| compound | space group | method | net moment [μB per atom] |
|---|---|---|---|
| B5Y2 | P21/c | DFT (r2SCAN) | 0.00 |
| CaIrO3-type calcium titanium trioxide | - | DFT (r2SCAN) | 0.00 |
| SSi2 | P63/mmc | r2SCAN+D4 | 0.00 |
| Ag2HfO3 | R3c | DFT (r2SCAN) | 0.00 |
| LiMgZr4N6 | Pmmm | DFT (r2SCAN) | 0.00 |
| Mo2C8O2NCl2F2 | Amm2 | r2SCAN+rVV10 | 0.00 |
| SiTeTi | P-3m1 | optB86b-vdW | 0.00 |
| Fe3Co2Al | P-3m1 | DFT (r2SCAN) | 1.79 |
| Ca2PtSi | Cmcm | hybrid DFT (HSE06) | 0.00 |
| ReAlGe | I4mm | DFT (r2SCAN) | 0.00 |
| Li2Nb4O11 | Cc | hybrid DFT (HSE06) | 0.00 |
| LuCdF5 | C2/c | PBE0 | 0.00 |
| Hf2O13Ti2V2 | Cmm2 | DFT (r2SCAN) | 0.00 |
| Mn3Co3Sb4Te2 | P-3m1 | DFT (r2SCAN) | 0.59 |
| chalcopyrite zinc tin diarsenide | - | HSE06+D3 | 0.00 |
| HgSe2Ti | P-3m1 | r2SCAN+rVV10 | 0.00 |